Computed values

GeSi5 (P-6m2), neutral silicon monovacancy (site 2 of 5), in the germanium-rich limit, using a cell of 48 atoms; WC (remark: doubtful: it includes the strain energy of another functional's geometry); formation enthalpy 2.49 eV
aluminum monoselenide (P63mc), arsenic replacing selenium (site 4 of 4), 1 of 24 replaced; DD-RSH-CAM; theoretical largest gap near E_F 0.927 eV; total magnetic moment per cell 1 μ_B; largest single-site spin moment (m_max) 0.241 μ_B
YMnGe, (001) film, about 14 Å thick (on the ordered crystal's own axes), with Mg for the outermost Y; HISS; theoretical E_g 0.00 eV
Co3Ni2 (R-3m); DFT (PBEsol); cell volume per atom 10.4 Å³/atom
Y6ZrO12 (R-3); DFT (PBEsol); density of states within about 0.4 eV of the Fermi energy 0.746 states/eV per atom
Y5Cu4Ga (P4/mmm), (110) surface, 7.3 Å film; HSE06 hybrid DFT; density of states within about 0.2 eV of the Fermi energy 0.653 states/eV per atom
Sc2Ni6Si, (0001)-oriented film, ~11 Å thick, indexed on the ordered crystal's axes; DFT (PBEsol); a-axis lattice constant 4.985 Å; mean nearest-neighbour distance 2.339 Å; height difference Δz between the highest and lowest atoms 8.615 Å
FeSbSe (P21/c); WC; theoretical E_g 0.62 eV
Sr2NiO3Cl (P4/nmm), (1 0 0) surface, slab thickness = 3.8 Å; HISS (remark: doubtful); theoretical E_g 1.24 eV
rock-salt NbC (Fm-3m), Pt substituting for Nb, 1 in 27; EV93; density of states within about 0.4 eV of the Fermi energy 0.391 states/eV per atom
PtPd3Te8 (P-3m1), iron replacing palladium (site 2 of 2), 1 of 9 replaced; HSE12; density of states within about 0.4 eV of the Fermi energy 0.273 states/eV per atom
MnCo2Ni5 (Fmm2); r2SCAN meta-GGA; total magnetic moment per atom 1.37 μ_B/atom